formula, space group, case, theory, density of states within about 0.2 eV of the Fermi energy [states/eV per atom], spin polarization near E_F [%], maximum spin magnetic moment on a single atom [Bohr magnetons], strain energy per atom [meV/atom], tension-positive uniaxial stress [GPa]
Co5Pd3, C2/m, -1.5% strain applied along the [010] axis, DFT-PBEsol, 1.022, -73.23, 1.845, 2.614, -4.575